Computed values

Calculations on an arsenic–silicon defect pair (AsGa–SiGa) in GaAs (gallium(III) arsenide) (charge +1) with r2SCAN meta-GGA yield a Bader charge of As (one atom 4.5 Å from the defect's centre) of -0.56 e, a Bader charge of Ga (one atom 4.5 Å from the defect's centre) of 0.67 e, a Bader charge of Ga (mean over 5 atoms 5.3 Å from the defect's centre) of 0.67 e and a Bader charge of Ga (one atom 6.0 Å from the defect's centre) of 0.66 e.
With DFT-LDA, we obtain for tetragonal (P42/nmc) Hf0.5Zr0.5O2 with La on 9.38% of the cation sites and P on 9.38% of the cation sites (stress-free, one quasi-random Hf13Zr13La3P3O64 cell) (remark: not checked against measurements; the tetragonal cell is distorted, and is tetragonal only on average) a shortest edge of the pseudocubic cell of 5.086 Å, a middle edge of the pseudocubic cell of 5.104 Å and a longest edge of the pseudocubic cell of 5.142 Å.
With rev-vdW-DF2, we obtain for the band of the Si-O stretch of O bonded to Hf and Si (mixed with the bend of OH bonded to Hf and Si; the higher in wavenumber of 2 such; one mode per cell) at the reacting site after the step O-H* + O-Hf(OH)3* → (O)2Hf(OH)2* + H2O (earlier: HfCl4 binds at O-H and loses Cl as HCl, then H2O replaces the grafted group's Cl with OH, releasing HCl (three times)) on amorphous SiO$_2$ surface with 4.1 OH groups per nm² (1.5 nm² cell) (remark: not checked against measurements; one small patch, and a learned potential made the glass; the product may have lower forms) an infrared intensity (per cell, field normal to the surface) of 120 km/mol.
Calculations on F_O in amorphous Ga-Zn oxide (Ga:Zn = 1:2) (at an O site originally bonded to Zn at 1.95 Å, Zn at 1.97 Å, Zn at 2.00 Å, Zn at 2.02 Å) with HSE06 (relaxed in HSE06) (remark: a learned potential made the glass; not checked against measurements; one site in one model; includes a lasting rearrangement of the glass) yield a Fermi level, counted upwards from the conduction band minimum, at which the ion takes two electrons and parts into a neutral O vacancy and a distant ion (charge +1) of 0.82 eV.
Calculations on the reaction Ge-H* + SiH2(NEt2)2 → Ge-NEt2* + SiH3(NEt2) (ligand's swap with surface hydrogen) on Ge(100)-(2×1), with one H on each dimer atom (1.28 nm² cell) with r2SCAN+rVV10 (remark: not checked against measurements) yield an adsorption energy before reaction (negative if bound) of -0.62 eV, a reaction energy (from the separated reactants to the separated products) of 0.53 eV, a reaction energy (from the separated reactants to the adsorbed products, before desorption) of 0.05 eV and a desorption energy of the gaseous product of 0.48 eV.
With RPBE on rescaled r2SCAN geometries, we obtain for nitrogen trapped by the tungsten vacancy in WSi$_2$ (tungsten silicide) [I4/mmm] (remark: not checked against measurements) a log10 of the vacancies per host atom needed to trap half of the N (100 °C) of -30.9, a log10 of the vacancies per host atom needed to trap half of the N (400 °C) of -17.6 and a log10 of the vacancies per host atom needed to trap half of the N (800 °C) of -11.4.
Calculations on N_O point defect close to the interface of amorphous SiO$_2$ on amorphous InGaZnO$_4$ (1.3 Å into the amorphous InGaZnO4 from interface 1) with r2SCAN meta-GGA (remark: one site in one model; the glass itself may hold the carrier; includes a wider rearrangement of the stack; a lower state of another sort isn't counted; an unsure charge correction; its depth differs with its charge; the same calculation in HSE06 missed its lab check) yield a transition level above valence band of amorphous InGaZnO4 (+5/+3) of 0.91 eV.
With RPBE ΔSCF on r2SCAN+rVV10 geometries, we obtain for a Ga atom (bonded to 3 Cl, and to O of the surface) of intact adsorbed GaCl3 on Ru(0001)-(2×2) with 0.25 ML of O in hcp sites (coverage 0.99 per nm²) (remark: its lab check passed, but had no case like this; its calibration, in a metal, may not carry over; at best metastable, as a reacted form is lower) a core-level Ga 2p3/2 binding energy (from the Fermi level, calibrated to one measured line) of 1117.76 eV.
Calculations on a manganese interstitial (Mn$_{i}$) in Si$_2$CN$_4$ (silicon carbodiimide nitride) [Aea2] with r2SCAN with HSE06 band edges (remark: a lower state may be missing; less sure for a partly filled d or f shell; the host's gap may be too narrow) yield a transition level above valence band (+1/0) of 3.18 eV, a transition level below conduction band (+1/0) of 2.59 eV, a transition level above valence band (0/-1) of 3.79 eV, a transition level below conduction band (0/-1) of 1.98 eV, a transition level above valence band (-1/-2) of 4.13 eV and a transition level below conduction band (-1/-2) of 1.64 eV.
With LAK on r2SCAN geometries, we obtain for Si$_3$Ge in the P-4m2 structure with 0.521% substitution of Si by Bi (1.9×10²⁰ cm⁻³) (ordered alloy, periodic array of neutral dopants, site beside 2 Si and 2 Ge, at the undoped r2SCAN lattice, site symmetry mm2, no spin-orbit coupling) (remark: not checked against measurements; another form is close in energy, and other methods may prefer it; the sampled k-points may miss some valleys) a Fermi level above the conduction band edge of 0.181 eV.
With r2SCAN ΔSCF on r2SCAN+rVV10 geometries, we obtain for a surface Zr atom (bonded to 6 O, and to F of the adsorbate; 1.5 Å below the adsorbate-free surface's top heavy atom; one of 2 alike) beside intact adsorbed WF6 on OH-terminated m-ZrO$_2$($\bar{1}$11) (4.5 bridging OH nm⁻²) (coverage 0.75 per nm²) (remark: its lab check passed, but had no case like this; a bond of the surface opens; less sure for a transition metal in a compound) a core-level Zr 3d5/2 binding-energy shift (relative to the substrate's own line) of 0.21 eV, an initial-state part of the Zr 3d5/2 shift (relative to the substrate's own line) of 0.07 eV and a final-state (screening) part of the Zr 3d5/2 shift (relative to the substrate's own line) of 0.14 eV.
With HSE06 hybrid DFT, we obtain for a copper atom occupying an antimony lattice site (CuSb) in BiSbTe$_3$ [P2/m] (an ordered alloy, with the pure elements as reservoirs) (remark: an unsure finite-size correction; not checked against measurements) a formation energy with Fermi level in mid gap of 0.02 eV, a most stable charge with Fermi level in mid gap of -2 e and a formation energy with Fermi level at valence band top (charge -2) of 0.66 eV.
With r2SCAN meta-GGA, we obtain for the (1 1 1) face of ZnTe (zinc telluride) [F$\bar{4}$3m] (21.2 Å slab, with a stepped cut in a cell of 8.65 × 8.65 Å at 60°, on one of the slab's two faces, for the outermost Zn atom) (remark: may depend on the slab's thickness) a Bader charge of 0.54 e and a shortest Zn-Te distance of 2.542 Å.
With rev-vdW-DF2//r2SCAN+rVV10, we obtain for the ligand transfer F* + Zn(CH3)2 → CH3* + ZnF(CH3), which hands CH3 to a top Hf atom (originally bonded to 5 F and 3 O) on fluorine-terminated m-HfO$_2$($\bar{1}$11) with a F surface density of 18.3 nm⁻² (1.31 nm² cell) (remark: r2SCAN+rVV10 missed its lab check on barriers; a lower path may exist; a more strongly bound state lies off this path; the starting site has a lower form; the surface is metastable, as it has a lower form) an overall barrier (largest rise from any state to a later one, desorption included) of 1.52 eV.
Calculations on the aqueous conversion of [Ti(C2H3O3)(OH)(H2O)4]²⁺ (octahedral, singlet, ligand bound by 1 alcohol O, protonated at carboxyl O) to [Ti(C2H3O3)(OH)(H2O)3]²⁺ (octahedral, singlet, ligand bound by 1 alcohol O and 1 carboxyl O, protonated at carboxyl O) (balanced by liquid water; ligand, in any protonation state: glycolate) with PBE0-D3(BJ)/SMD//B3LYP-D4 with no outer waters (remark: not checked against measurements) yield a standard Gibbs energy change at 25 °C of 1.9 kJ/mol.
With PBEsol at r2SCAN's lattice, we obtain for a sulfur–zinc defect pair (SO–ZnGa) in β-gallia (charge +3, at a 6-fold site of Ga and a 4-fold site of O, C1 but nearly Cs symmetry) a mean distance from S to 2 O neighbours (for the defect's S) of 1.586 Å.
Calculations on a boron–lithium defect pair (BAl–LiAl) in AlN (aluminium nitride) (charge -1, spin 1/2, about C1 symmetry, nucleus: Al with 4 N at 1.88 to 1.93 Å, 4.31 Å from the atom with the most spin) with PBEsol on HSE06 geometries (remark: the isotropic part lacks core polarization) yield an isotropic ²⁷Al hyperfine coupling a of 6.61 MHz and an axial ²⁷Al hyperfine coupling b (A∥ = a + 2b) of 3.29 MHz.
With DFT (PBEsol), we obtain for polar Pca2₁ Hf$_{0.75}$Zr$_{0.25}$O$_2$ containing Ca on 6.25% of cation sites together with compensating O-site vacancies on 3.12% of O sites (stress-free, one quasi-random Hf23Zr7Ca2O62 cell, lowest unconstrained path found for polarization reversal in 32 formula units) (remark: not checked against measurements) a switching barrier of 27.9 meV per formula unit.
Calculations on the NbSi$_2$(10$\bar{1}$2) surface reaction SiH$_3$Cl* → SiH$_2$Cl* + H* (Si-terminated slab, 13.7 at./nm² of preadsorbed Si) (1.53 nm² cell) with r2SCAN+rVV10//rev-vdW-DF2 (remark: the same calculation in rev-vdW-DF2 missed its lab check on clean surfaces' barriers; the layer has a lower arrangement that the search missed; it binds differently on the clean surface) yield an energy of the transition state less that on the clean surface, both relative to the gas of 1.11 eV.
Calculations on interstitial Si near the interface of Si4O5N2 on Si(001) (0.3 Å into the amorphous Si4O5N2 from interface 1, bonded to 1 N + 3 Si at charge +2, bonded to 1 O + 2 Si at charge -2) with HSE06 hybrid DFT (remark: one site in one model) yield a net spin moment (charge state 0) of 0.00 μB, a length of the Si atom's shortest bond, to O (charge state 0) of 1.633 Å and an intrinsic atomic orbital (IAO) charge of the Si atom (charge state 0) of 0.86 e.
With r2SCAN meta-GGA, we obtain for a Ga atom (bonded to 4 O; to 5 O without the defect; 2.96 Å from the defect) at an O vacancy holding two H (charge +2; as one H on metal and a hydroxyl; the missing O was bonded to 2 In and 2 Ga; nearest metals Ga at 2.0 Å, In at 2.3 Å, Ga at 2.3 Å, In at 3.0 Å and In at 3.3 Å) in amorphous In-Ga mixed oxide with a molar In-to-Ga ratio of 1:1 (remark: not checked against measurements; a learned potential made the glass; without the cell's charged background, about 0.2 eV higher per unit of positive charge; with the core hole its sign may differ) an initial-state Ga 1s binding-energy shift (relative to its element's mean in the defect-free film) of -0.12 eV and an initial-state Ga 1s binding-energy shift (relative to the same atom without the defect) of 0.18 eV.
Calculations on the gas-phase formation of Ni(CH$_2$CHCH$_2$)I and CH$_3$CHCH$_2$ from Ni(CH$_2$CHCH$_2$)$_2$ and HI by protonolysis with ωB97X-D3(BJ) yield a H-C distance (new bond in the second product) of 1.10 Å and a H-C Mayer bond order (new bond in the second product) of 0.96.
With r2SCAN+rVV10, we obtain for a single Al adatom on Au(111) under 1.5% of biaxial tension (remark: the adatom is metastable, as it's lower once it enters or rearranges the surface) an energy change on exchange with a surface atom of -0.424 eV.
Calculations on the band of the symmetric N-H stretch of NH2 bonded to Si (2 modes per cell) at the reacting site after the step N-H* + HfCl4 → N-HfCl3* + HCl on (10$\bar{1}$0) surface of β-Si$_3$N$_4$ bearing 4.5 NH$_2$ and 4.5 NH per square nanometer (1.3 nm² cell) with r2SCAN+rVV10 (remark: not checked against measurements; the product may have lower forms) yield an infrared intensity (per cell, field normal to the surface) of 17 km/mol.
Calculations on the O interstitial near the interfaces of a ZrO$_2$/SiO$_2$/Si(001) gate stack (2.4 Å into the amorphous SiO2 from interface 3, the second interface of SiO2 with ZrO2, bonded to 2 Si at charge 0, bonded to 2 Si at charge -2) with HSE06 hybrid DFT (remark: one site in one model; the defect moves or rebonds away from this site; not converged with the cell's size; this method missed its lab check) yield an effective correlation energy U (charge -1) of -1.03 eV.
Calculations on a tungsten atom occupying a nickel lattice site (WNi) in Al$_3$Ni$_2$ [P$\bar{3}$m1] with r2SCAN meta-GGA yield a Bader charge of W of -3.62 e, a magnetic moment of W of 0 μB, a relaxation volume of 12.8 Å³, a shortest W-Al distance of 2.51 Å and a shortest W-Ni distance of 2.67 Å.
With HSE06 hybrid DFT, we obtain for N on O's site next to interstitial Cu in alpha-Al2O3 [R-3c] (charge +2, spin 1, about C1 symmetry, nucleus: Al with 5 O at 1.83 to 1.99 Å and 1 N at 2.03 Å, 3.65 Å from the atom with the most spin) (remark: the isotropic part lacks core polarization) a principal ²⁷Al hyperfine value (smallest in size) of 3.79 MHz, a principal ²⁷Al hyperfine value (middle in size) of 3.96 MHz and a principal ²⁷Al hyperfine value (largest in size) of 8.85 MHz.
Calculations on WF$_6$* + Zn* -> WF$_5$* + ZnF* on W (110) with rev-vdW-DF2 (remark: this method puts whole depositions too far uphill; an adsorbed state has a lower form, perhaps behind a barrier) yield a reaction energy (each species adsorbed separately) of -1.72 eV.
Calculations on a single Hf adatom on monolayer h-BN with rev-vdW-DF2 (remark: the same calculation in r2SCAN+rVV10 missed its lab check on barriers) yield a hopping diffusion barrier in the easiest direction of 0.107 eV.
With PBEsol ΔSCF on r2SCAN geometries, we obtain for an yttrium–vacancy defect pair (YCa–VF) in α-calcium difluoride (charge 0, atom: Y with 7 F at 2.29 to 2.50 Å, part of the defect) (remark: such values missed their lab check, which had only other elements; less sure, as charge may have moved towards the hole) a core-level Y 3d binding-energy shift (relative to Y on Ca's site at charge +1) of -2.20 eV.
With HSE06 hybrid DFT, we obtain for H_i defect in amorphous In-Hf oxide, cation ratio In:Hf = 5:1 (155-atom sample no. 5) (remark: a learned potential made the glass; the activation energy is too high, to judge by measurements on In-Ga-Zn oxides) a long-range migration barrier from the deepest site (charge +1) of 1.19 eV.
With ωB97X-D3(BJ), we obtain for the initial complex of HfH$_3$F with AlH$_3$ on the gas-phase ligand-exchange pathway to HfH$_4$ + AlH$_2$F (singlet) an entropy at 298 K and 1 bar relative to the separated reactants of -144.0 J/(mol K), a Hf-Al distance (additional bond between the two reactants) of 2.65 Å, a Hf-Al Mayer bond order (additional bond between the two reactants) of 0.52, a Hf-H distance (additional bond between the two reactants) of 2.13 Å, a Hf-H Mayer bond order (additional bond between the two reactants) of 0.33 and a H-Al distance (additional bond between the two reactants) of 1.66 Å.